Simulation summary

[harmonic transition-state theory on rev-vdW-DF2] *Al(CH3)3 → *Al(CH3)2 + *CH3 on Ru(10-15) (CH3 precoverage 7.4 nm⁻²), 1.35 nm² cell (remark: this method missed its lab check on clean surfaces' barriers; a bond is so stretched that an adsorbate may be little more than its pieces; the layer rearranges into a higher form than its reference, and a lower one may exist; an adsorbed state may be short-lived; may be too fast, as any rise to the separated fragments isn't counted): base-10 logarithm of the forward reaction rate constant in s⁻¹ at 200 °C = 10.4, base-10 logarithm of the forward reaction rate constant in s⁻¹ at 300 °C = 10.8, base-10 logarithm of the forward reaction rate constant in s⁻¹ at 400 °C = 11.1
[harmonic transition-state theory on r2SCAN+rVV10//rev-vdW-DF2] the reaction SiH(CH3)3* → SiH(CH3)2* + CH3* on Mo(110) precovered with 10.7 O per nm², 1.12 nm² cell (remark: the same calculation in rev-vdW-DF2 missed its lab check on clean surfaces' barriers; the layer has a lower arrangement that the search missed; a lower path, on which other bonds change too, may exist; may be too fast, as any rise to the separated fragments isn't counted; further bonds break past the saddle): base-10 logarithm of the forward reaction rate constant in s⁻¹ at 200 °C = -6.9, base-10 logarithm of the forward reaction rate constant in s⁻¹ at 300 °C = -3.7, base-10 logarithm of the forward reaction rate constant in s⁻¹ at 400 °C = -1.4, log10(sr) at 300 °C, with sr the reactive sticking coefficient without blocking by the layer = -9.0
[harmonic transition-state theory on r2SCAN+rVV10//rev-vdW-DF2] surface reaction IrO(chd)(ads) → IrO(ads) + chd(ads) on Ir(111), chd: 1,3-cyclohexadiene (remark: the same calculation in rev-vdW-DF2 missed its lab check on barriers; an adsorbate's ring lies on the surface, and has nearly left its metal): base-10 logarithm of the forward reaction rate constant in s⁻¹ at 200 °C = -4.3, base-10 logarithm of the forward reaction rate constant in s⁻¹ at 300 °C = -1.4, base-10 logarithm of the forward reaction rate constant in s⁻¹ at 400 °C = 0.6
[harmonic transition-state theory on RPBE//rev-vdW-DF2] elementary step CHCCCHCHO* + O* → CHCCCHCO* + OH* on Rh(100): log₁₀(k1/s⁻¹), forward step, per site with θ = 1 for each adsorbed reactant, T = 200 °C = 0.1, log₁₀(k1/s⁻¹), forward step, per site with θ = 1 for each adsorbed reactant, T = 300 °C = 2.2, log₁₀(k1/s⁻¹), forward step, per site with θ = 1 for each adsorbed reactant, T = 400 °C = 3.8, log₁₀(k_−1/s⁻¹), reverse step, per site with θ = 1 for each reacting adsorbate, T = 300 °C = -1.7